SevenNet-l3i5 (machine-learned potential) gives L12 ScGa₃ (Pm3̄m, cubic) (remark: without LO-TO splitting) a highest-frequency Γ mode without LO–TO splitting of 198 cm^-1.
PBE+D3(BJ) gives trigonal ZrTiS₂Se₂ (P3m1, trigonal) (-1% (0001) biaxial strain) (remark: without LO-TO splitting) a highest-frequency Γ mode without LO–TO splitting of 351 cm^-1.
PW91 gives marcasite-type ruthenium diarsenide (Pnnm, orthorhombic) (remark: without LO-TO splitting) a highest-frequency Γ mode without LO–TO splitting of 291 cm^-1.
rVV10 gives hexagonal niobium tungsten selenide NbWSe₄ (P6̄m2, hexagonal) (remark: without LO-TO splitting) a highest-frequency Γ mode without LO–TO splitting of 295 cm^-1.
PET-OMat-S+D3(BJ) (machine-learned potential) predicts that monoclinic ZrSSe (C2/m, monoclinic) (uniaxial strain ∥ [010]: -0.75%) (remark: without LO-TO splitting) has a highest-frequency Γ mode without LO–TO splitting of 316 cm^-1.
GGA-PBE gives Al5GaP6 (P31m) (+0.8% biaxial strain in the (0001) plane) (remark: without LO-TO splitting) a highest-frequency Γ mode without LO–TO splitting of 419 cm^-1.
r²SCAN predicts that orthorhombic ordered Ge₀.₁₂₅Si₀.₈₇₅ (Amm2, orthorhombic) (at the lattice parameters of SnSi₇) (remark: without LO-TO splitting) has a highest-frequency Γ mode without LO–TO splitting of 477 cm^-1.
GFN1-xTB (tight binding) gives hcp Cu (P63/mmc) (remark: without LO-TO splitting) a highest-frequency Γ mode without LO–TO splitting of 148 cm^-1.
GGA-PBEsol predicts that orthorhombic intermetallic NbW (Cmmm, orthorhombic) (uniaxial strain ∥ [010]: +1.5%) (remark: without LO-TO splitting) has a highest-frequency Γ mode without LO–TO splitting of 237 cm^-1.
PET-OMat-S (machine-learned potential) gives hexagonal barium strontium zirconium selenide BaSrZr₂Se₆ (P6̄m2, hexagonal) (remark: without LO-TO splitting) a highest-frequency Γ mode without LO–TO splitting of 283 cm^-1.
PET-MAD-S 1.6 (machine-learned potential) gives trigonal GaBP₂ (P3m1, trigonal) (remark: without LO-TO splitting) a highest-frequency Γ mode without LO–TO splitting of 715 cm^-1.
PET-OMat-S (machine-learned potential) predicts that monoclinic tantalum niobium bismuth oxide Ta₂NbBiO₁₀ (Pm, monoclinic) (remark: without LO-TO splitting) has a highest-frequency Γ mode without LO–TO splitting of 866 cm^-1.
PET-OMat-S (machine-learned potential) predicts that a 2D sheet of H₂ZnO₂ (in-plane strain: +0.5%, biaxial) (remark: without LO-TO splitting) has a highest-frequency Γ mode without LO–TO splitting of 3786 cm^-1.
Stillinger-Weber (force field) predicts that a 2D sheet of molybdenum ditelluride (uniaxial ΔL/L_0 = -0.8% along the in-plane direction orthogonal to a shortest lattice vector) (remark: without LO-TO splitting) has a highest-frequency Γ mode without LO–TO splitting of 331 cm^-1.
Stillinger-Weber (force field) predicts that trigonal CdHgSSe (P3m1, trigonal) (+1% (0001) biaxial strain) (remark: without LO-TO splitting) has a highest-frequency Γ mode without LO–TO splitting of 353 cm^-1.
MACE-MPA-0 (machine-learned potential) predicts that tetragonal potassium scandium niobium oxide KScNb₂O₆ (P4/mmm, tetragonal) (remark: without LO-TO splitting) has a highest-frequency Γ mode without LO–TO splitting of 707 cm^-1.